| formula | functional | remark | thermochemical threshold Eth(0 K) [eV] |
|---|---|---|---|
| formation of the Ti(GeH3)Cl2⁺/Cl⁻ ion pair (cation rearranged) in electron collisions with free Ti(GeH3)Cl3 molecules | B2GP-PLYP-D3(BJ)//ωB97X-D3(BJ) | not checked against measurements; a ground state's spin is unsure | 8.52 |